DFT results

According to HSE06, CdClSbSe2 (No. 12) has a calculated direct band gap of 1.85 eV.
According to r2SCAN+rVV10, Ba2Bi2KO7 (No. 107) has a majority-minus-minority spin polarisation of the current of 0.00 %, an rms group velocity of electrons at the Fermi energy of 6.25 10⁵ m/s, a lowest Drude plasma frequency in any crystal direction of 0.25 eV, a ρλ of 57.5 10⁻¹⁶ Ω m², a ρλ along the best axis of 38.9 10⁻¹⁶ Ω m² and an a-axis plasma frequency of 3.18 eV.